- Re2MoO9 (P-3m1): PET-MAD-S 1.6 (machine-learned potential) K_0 234 GPa
- beta-HgS (F-43m), (110) surface, 4.2 Å film: PBEsol surface energy γ 0.18 J/m2
- zirconium nitride (ZrN), (10-10)-oriented slab, about 8 Å thick: PBEsol a-axis lattice constant 3.169 Å, b lattice parameter 5.649 Å, mean NN distance 2.231 Å, vertical distance between the top and bottom atoms 6.706 Å
- orthorhombic LaScO3 (Pnma), (001) surface, 5.6 Å film: PBE (remark: doubtful: it includes the strain energy of another functional's geometry) surface energy γ 1.14 J/m2
- InAlSO2 (P1): MACE-MPA-0 (machine-learned potential) G_Hill 35.07 GPa, Young's modulus (Voigt–Reuss–Hill average) 89.01 GPa, highest zone-center phonon frequency of the computed cell 730.5 cm^-1, Hill-averaged Poisson ratio 0.269, polycrystalline longitudinal elastic wave velocity v_l 5.199 km s⁻¹, polycrystalline transverse sound velocity 2.922 km s⁻¹
- Ge3C (11-20) surface (R3m), 3.6 Å film: LDA IP 4.85 eV
- barium tin titanium oxide (Ba2SnTiO6) (P4/mmm): PBEsol volume 13.4 Å³ per atom
- lanthanum manganese ruthenium silicide (LaMnRuSi2) (I-4m2), (100)-oriented surface, 6.1 Å film: WC density of states within about 0.2 eV of the Fermi energy 0.615 states/eV per atom, spin polarization ratio near the Fermi energy 2.32 %, largest on-site spin moment 3.212 μ_B
- Al5N3As2 (100) surface (I-4m2), 5.3 Å film: PBE mean NN distance 2.044 Å, z_max − z_min of the slab's atomic positions 4.638 Å, minimum interatomic distance 1.878 Å
- indium gallium antimonide (In4GaSb5) (I-4m2), (100)-oriented surface, 9.3 Å film: PBE IP 4.54 eV
- beryllium iron nickel silicide (BeFeNiSi) (F-43m): PBEsol ΔH_f -0.56 eV/atom
- SnGeO4 (P-3m1), neutral Ge vacancy, 24-atom cell, from the pure elements: SevenNet-0 (machine-learned potential) (remark: doubtful: it includes the strain energy of another functional's geometry) defect formation energy 8.93 eV
- HgSO4, Al at the Hg position in a sheet, 1 in 4: PBE (remark: doubtful) EA 6.15 eV
- Ta2Mo2AsP3 (Cm), (010) surface, 8.3 Å film: rev-vdW-DF2 density of states within about 0.2 eV of the Fermi energy 0.598 states/eV per atom
- TaMoCN (P3m1): PBEsol (remark: doubtful) mean Fermi speed 3.661 10⁵ m/s
- MnVO4 (Cmmm): LDA density of states within about 0.2 eV of the Fermi energy 0.509 states/eV per atom, spin polarization ratio near the Fermi energy -33.71 %, largest on-site spin moment 2.444 μ_B